First-principles data

[r²SCAN+rVV10] GaGeS3 (P-31m, #162): shear modulus G = 19 GPa, Young's modulus E = 48 GPa
[r2SCAN] lithium zinc thiophosphate (I-4, #82): shear modulus G = 17 GPa, Young's modulus E = 43 GPa
[r2SCAN] PrIrSb (Pnma): shear modulus G = 52 GPa, Young's modulus E = 138 GPa
[r2SCAN] W3GaAl3Ge2 (C2, #5): shear modulus G = 114 GPa, Young's modulus E = 284 GPa
[r2SCAN] LiCa2Pd3 (R-3m, #166): shear modulus G = 28 GPa, Young's modulus E = 74 GPa
[r2SCAN] Y2Pd3Ga4 (Pbcn): shear modulus G = 34 GPa, Young's modulus E = 92 GPa
[r2SCAN] Fe8Co2Ge (C2/m, #12): shear modulus G = 76 GPa, Young's modulus E = 198 GPa
[r2SCAN] Dy2Rh3Si5 (C2/c, #15): shear modulus G = 74 GPa, Young's modulus E = 193 GPa